Compound & System & Method & Remark & σ$_{ion}$ (total, electron impact, 15 eV) [Å²] & σ$_{ion}$ (total, electron impact, 20 eV) [Å²] & σ$_{ion}$ (total, electron impact, 30 eV) [Å²] & σ$_{ion}$ (total, electron impact, 50 eV) [Å²] & σ$_{ion}$ (total, electron impact, 70 eV) [Å²] & σ$_{ion}$ (total, electron impact, 100 eV) [Å²] \\
\hline
gaseous Si(OH)4 & name: tetrahydroxysilane & binary-encounter-Bethe (BEB) theory on G0W0 levels//ωB97X-D3(BJ) & not checked against measurements & 0.618 & 2.50 & 5.74 & 8.96 & 10.1 & 10.3 \\
gaseous CrOF3 & name: trifluorooxochromium & binary-encounter-Bethe (BEB) theory on G0W0 levels//ωB97X-D3(BJ) & not checked against measurements & 0.0582 & 1.17 & 3.58 & 6.21 & 7.36 & 7.97 \\